crystal, symmetry, case, method, remark, result
CuNiIrS4, No. 74, "manganese atom occupying a nickel lattice site, 1 of 4 replaced", optB88-vdW, doubtful: it includes the strain energy of another functional's geometry, substitution energy -0.9 eV
Ti2CrIr, No. 225, "(110) surface, 4.3 Å thick film", PET-OMat-S (machine-learned potential), -, surface energy γ 2.2 J/m^2
Hf4AlC2Se, No. 187, -, r2SCAN+SOC, -, density of states N(E) averaged over approximately EF ± 0.2 eV 0.185 states/eV per atom
Ti3RuPd4, No. 123, -, r²SCAN, -, ΔHf -0.7 eV/atom
Zr8C3N2, No. 12, "(110) surface, 11.1 Å thick film", HSE, doubtful: it includes the strain energy of another functional's geometry, surface energy γ 2.2 J/m^2
Cu2Au2In5Sn3, No. 42, -, HSE, -, density of states N(E) averaged over approximately EF ± 0.4 eV 0.291 states/eV per atom; ΔH_mix relative to Au4In5Sn3 (I-42m) and Cu4In5Sn3 (I-42m) 5.868 meV per atom
PtCu, No. 26, "(110) surface, 7.9 Å thick film", HSE, -, vacuum work function 4.9 eV
NaAuO2, No. 63, "neutral native oxygen interstitial, 48-atom simulation cell", evGW0@r2SCAN, -, calculated widest gap in the density of states around EF 3.582 eV; calculated energy gap between occupied and unoccupied states 3.582 eV
LiCdInSe3, No. 8, "(010) surface, 10.5 Å thick film", HSE, -, average distance from each atom to its closest neighbor 2.540 Å; film thickness t from the outermost nuclear positions 8.921 Å; shortest nearest-neighbor distance 2.481 Å
Sc4SbTe3, No. 12, "selenium atom occupying a tellurium lattice site (site 1 of 2), 1 of 18 replaced", PET-OMat-S (machine-learned potential), -, substitution energy -0.7 eV
Ta4SnC2As, No. 187, "(11-20) surface, 4.9 Å thick film", HISS, -, density of states N(E) averaged over approximately EF ± 0.2 eV 0.363 states/eV per atom
TaCl4, No. 12, "neutral vacant chlorine site (site 3 of 3), 40-atom simulation cell", rVV10, -, total magnetic moment per cell 0.981 μB; maximum site-projected spin moment 0.233 μB
Y5Bi4S, No. 87, "(110) surface, 6.8 Å thick film", r²SCAN, -, vacuum work function 3.8 eV
La3In3Ga, No. 2, -, HSE, -, density of states N(E) averaged over approximately EF ± 0.4 eV 0.649 states/eV per atom
Ni2Si, -, "(100)-oriented slab, about 8 Å thick, with palladium in place of the outermost nickel", DFT-LDA, -, vacuum work function 5.1 eV
UAsS, No. 139, "neutral vacant sulfur site, 30-atom simulation cell", SOGGA, doubtful, total magnetic moment per cell 21.34 μB